Calculated properties

rev-vdW-DF2 predicts that the reaction Al(EtCp)I2* → AlI2* + (EtCp)* on Al/Co-terminated CoAl(110) (remark: the program warned about an electronic state; the barrier may be far too high, as the path may not begin at the reactant's lowest pose) has a Al-C distance in the transition state (breaking bond) of 3.25 Å, a magnitude of the transition state's imaginary frequency (rigid slab) of 38 cm-1, a net Bader charge on the adsorbate in the transition state of -1.17 e and a zero-point correction to the forward barrier of -0.02 eV.